Simulation summary

wurtzite MgTe, P substitutional on Mg (P<sub>Mg</sub>), site fraction 1/24 / WC / cell spin magnetic moment: 1 Bohr magnetons / maximum spin magnetic moment on a single atom: 0.551 Bohr magnetons
Ti2V3Fe (R-3m), Mn substituting for Ti, 1 in 8 / PBEsol (remark: doubtful) / cell spin magnetic moment: 0.667 Bohr magnetons